{"formula": "Ba5OS4", "sg": "I4", "xc": "the study of doping limits (r2SCAN, against HSE06's band edges)", "n-type doping limit below the conduction band minimum [eV]": -0.91, "p-type dopability limit above the valence band edge [eV]": 1.22, "lesser of the p-type doping limit above EV and the n-type doping limit below EC [eV]": -0.91}
{"formula": "Mg2ZnTe3", "sg": "Cc", "xc": "the study of doping limits (r2SCAN, against HSE06's band edges)", "n-type doping limit below the conduction band minimum [eV]": 0.36}
{"formula": "ordered ZnSe0.75S0.25", "sg": "R3m", "xc": "the study of doping limits (r2SCAN+rVV10, against HSE06's band edges)", "n-type doping limit below the conduction band minimum [eV]": 0.022, "p-type dopability limit above the valence band edge [eV]": -0.54}
{"formula": "wurtzite-derived zinc silicon nitride", "xc": "the study of doping limits (r2SCAN+rVV10, against HSE06's band edges)", "n-type doping limit below the conduction band minimum [eV]": 0.733, "p-type dopability limit above the valence band edge [eV]": 1.36}
{"formula": "stannite Cu2ZnGeSe4", "sg": "I-42m", "xc": "the study of doping limits (r2SCAN, against HSE06's band edges)", "n-type doping limit below the conduction band minimum [eV]": 0.294, "p-type dopability limit above the valence band edge [eV]": 0.07}
{"formula": "Ra3Sb4", "sg": "Fdd2", "xc": "the study of doping limits (r2SCAN+rVV10, against HSE06's band edges)", "n-type doping limit below the conduction band minimum [eV]": -0.44}
{"formula": "RhSbSe", "sg": "P2_13", "xc": "the study of doping limits (r2SCAN+rVV10, against HSE06's band edges)", "n-type doping limit below the conduction band minimum [eV]": -0.74, "p-type dopability limit above the valence band edge [eV]": -0.19}
{"formula": "Mg2ZnS3", "sg": "Cc", "xc": "the study of doping limits (r2SCAN+rVV10, against HSE06's band edges)", "n-type doping limit below the conduction band minimum [eV]": 0.18, "p-type dopability limit above the valence band edge [eV]": 0.26}